Simulation summary

DD-PBE0 on HSE06 geometries gives Ca on Ga's site next to Sc on Ga's site in wurtzite GaN (P63mc) (charge +1, spin 1, about Cs symmetry, nucleus: Ga with 4 N at 1.93 to 1.96 Å, 1.96 Å from the atom with the most spin, mean of 2 alike) (remark: the isotropic part lacks core polarization) an isotropic hyperfine parameter a(⁶⁹Ga) of -47.9 MHz and an axial hyperfine coupling constant b of ⁶⁹Ga (with A∥ = a + 2b) of 1.22 MHz. DD-PBE0 on HSE06 geometries gives strontium substituting for gallium in monoclinic Ga2O3 (charge +2, spin 3/2, on the Ga site with 6 O at a mean 2.00 Å, about Cs symmetry, nucleus: Ga with 4 O at 1.81 to 1.87 Å, 3.89 Å from the atom with the most spin, mean of 2 alike) (remark: a lower, rearranged state exists; a state with opposed spins is lower; the ground state is unsure; the isotropic part lacks core polarization) an isotropic hyperfine parameter a(⁶⁹Ga) of -18.4 MHz and an axial hyperfine coupling constant b of ⁶⁹Ga (with A∥ = a + 2b) of -0.28 MHz. PBEsol on HSE06 geometries predicts that the oxygen-tellurium pair (O_As–Te_As) in GaAs (charge +1, spin 1/2, about C1 symmetry, nucleus: Ga with 3 As at 2.46 Å, with the most spin) (remark: this charge is never the stable one; the isotropic part lacks core polarization) has an isotropic hyperfine parameter a(⁶⁹Ga) of 1127 MHz and an axial hyperfine coupling constant b of ⁶⁹Ga (with A∥ = a + 2b) of 56.1 MHz. PBEsol on HSE06 geometries gives Li on Ga's site in zinc-blende GaP (F-43m) (charge -1, spin 1/2, about C3v symmetry, nucleus: Ga with 4 P at 2.33 to 2.38 Å, 6.01 Å from the atom with the most spin, mean of 3 alike) (remark: rough, as it's sensitive to the k-mesh; the isotropic part lacks core polarization) an isotropic hyperfine parameter a(⁶⁹Ga) of 3.70 MHz and an axial hyperfine coupling constant b of ⁶⁹Ga (with A∥ = a + 2b) of 3.56 MHz.